First-principles data

We ran r²SCAN on an O atom (bonded to 1 In, 1 Ga and 1 Zn; 3.16 Å from the defect) at an O vacancy holding one H (charge -1; as H on metal; the missing O was bonded to 2 In and 1 Zn; nearest metals In at 2.1 Å, In at 2.1 Å, Zn at 2.2 Å, Zn at 2.7 Å and Zn at 3.6 Å) in low-density amorphous structure of InGaZnO4 at 4.75 grams per cubic centimetre (remark: not checked against measurements; a learned potential made the glass; metals trap two of the electrons, and in HSE06 such forms are almost never as stable as charge +1; without the cell's charged background, about 0.2 eV higher per unit of positive charge; with the core hole its sign may differ) and found that its initial-state O 1s binding-energy shift (relative to its element's mean in the defect-free film) is 0.11 eV and its initial-state O 1s binding-energy shift (relative to the same atom without the defect) is -0.28 eV.